First-principles data

- amorphous InGaZnO4 (cooled at 3 K/ps), O atom (bonded to 3 In and 1 Zn at 1.94 to 2.39 Å), defect-free, quenched sample 7: HSE06 on r²SCAN geometries (remark: such values missed their lab check; a learned potential made the glass) C_Q (e²qQ/h) of ¹⁷O 2.46 MHz